DFT results

Task: estimate the DFT-r2SCAN result for V6MnRu5 [Immm, #71].
Answer: resistivity times mean free path along worst axis 10.8 ×10⁻¹⁶ Ω m² and spin polarisation of current 20 %

Task: estimate the DFT-r2SCAN result for ThAs2 [Pnma, #62].
Answer: resistivity times mean free path along worst axis 515 ×10⁻¹⁶ Ω m²

Task: estimate the DFT-r2SCAN result for SrIn(PO4)2 [C2/m, #12].
Answer: resistivity times mean free path along worst axis 224 ×10⁻¹⁶ Ω m² and spin polarisation of current -100 %

Q: What does DFT-r2SCAN give for CaAu2ZnGa2 [P-3m1]?
A: The resistivity times mean free path along worst axis is 33.7 ×10⁻¹⁶ Ω m².

Task: estimate the DFT-r2SCAN result for Ni6SnSi [P4/mmm, #123].
Answer: resistivity times mean free path along worst axis 31.0 ×10⁻¹⁶ Ω m² and spin polarisation of current 10 %

Task: estimate the DFT-r2SCAN result for Rh2Ga3 [I4/mmm, #139].
Answer: resistivity times mean free path along worst axis 32.7 ×10⁻¹⁶ Ω m²

Task: estimate the DFT-r2SCAN result for Mg2Ru5GaP2 [P4/mbm, #127].
Answer: resistivity times mean free path along worst axis 23.0 ×10⁻¹⁶ Ω m²

Q: What does DFT-r2SCAN give for Cr4GaAlC2 [P-6m2, #187]?
A: The resistivity times mean free path along worst axis is 39.6 ×10⁻¹⁶ Ω m².